Simulation summary

With DFT (r2SCAN), we obtain for the (10-11) surface of Be3TaN3 (P63/mmc) a surface energy of 2.2 J/m².

Calculations on NaDyCu₆O₈ (sodium dysprosium copper oxide) (Pm-3) with r²SCAN+U (remark: without LO-TO splitting) yield a top optical phonon of 577 cm⁻¹.

With r²SCAN+rVV10, we obtain for As₁₂Sb₁₁Te₃₆W (Pm) a net moment of 0.0 μB per atom.

With DFT (r2SCAN), we obtain for the (112) facet of intermetallic HfNbAl₂ (I4/mmm) a surface energy of 1.9 J/m².